Calculated properties

Compound; Space group; Case; Functional; Remark; Result
EuAl2GaSi; I4mm; -; LDA+U; -; theoretical band gap 0.00 eV
tetragonal Ni₃In; I4/mmm; -; HSE06; without LO-TO splitting; top optical phonon 255 cm-1
Ti2TaSn; Fm-3m; -; LAK; -; energy of formation -0.12 eV/atom
VRuCo2; P4/mmm; -; LDA; -; energy of formation -0.20 eV/atom
monoclinic FrAlS₂; C2/c; -; r²SCAN; -; static permittivity 7.0
orthorhombic LiSb₃O₄I₂; Amm2; -; HSE06; -; theoretical band gap 2.10 eV
trigonal ZnP₂; P3̄m1; on the lattice of HgP2; LDA; doubtful: it relaxed to a cell whose proportions differ from the given one's by over 8%; lowest optical phonon at the zone centre (negative if imaginary) -68.78 cm⁻¹
Cr3FeAl4; P4/mmm; -; PBEsol; not the ground state; bulk modulus 141 GPa